DFT results

compound  space group  theory  result
tetragonal V5B6(116) surface  I4_1/amd, tetragonal  r2SCAN meta-GGA  work function Φ 4.65 eV
YFe4P2  P42/mnm  r2SCAN meta-GGA  net magnetic moment μ 1.47 μ_B/atom